1. polar orthorhombic (Pca21) ZrO2 with N on 1.56% of the anion sites and H on 1.56% of the anion sites, stress-free, Zr32O62NH cell, single domain, axis 1 the long one and 3 along the polarization as counted from fluorite: LDA (remark: not checked against measurements) elastic stiffness constant C44 84 GPa, elastic stiffness constant C55 92 GPa, elastic stiffness constant C66 127 GPa
2. amorphous Ga-Zn mixed oxide with a molar Ga-to-Zn ratio of 1:5, O atom (bonded to 3 Ga; 2.82 Å from the defect) at an O vacancy holding one H (charge +1; as H on metal; the missing O was bonded to 2 Ga and 1 Zn; nearest metals Ga at 1.7 Å, Zn at 2.0 Å, Ga at 2.9 Å, Zn at 3.1 Å and Ga at 3.4 Å): LAK on r²SCAN geometries (remark: such values missed their lab check; a learned potential made the glass) C_Q (e²qQ/h) of ¹⁷O 5.32 MHz
3. cubic Y2O3 [Ia-3, #206], pair made of oxygen-site nitrogen and an yttrium vacancy defect, charge -1, spin 1/2, on the Y site with 6 O at a mean 2.28 Å, about C1 symmetry, nucleus: Y with 5 O at 2.25 to 2.30 Å and 1 N at 2.41 Å, 2.41 Å from the atom with the most spin: HSE06 (remark: this charge is never the stable one; the isotropic part lacks core polarization) smallest-magnitude principal value of the ⁸⁹Y hyperfine tensor 3.87 MHz, yttrium-89 principal hyperfine coupling of intermediate magnitude 5.76 MHz, largest-magnitude principal component of A(⁸⁹Y) 6.32 MHz
4. Ge(111) with a full monolayer of H in on-top sites, band of the symmetric C-H stretch of CH3 bonded to N (6 modes per cell) at the reacting site after the step Ge-H* + Hf(NMe2)4 → Ge-Hf(NMe2)3* + HNMe2, cell area 1.2 nm²: r²SCAN+rVV10 (remark: the product may have lower forms) mean bond length ⟨r⟩ of the stretching bonds 1.100 angstrom, Cartesian harmonic force constant k coupling the two atoms along their bond 27.7 eV/Å²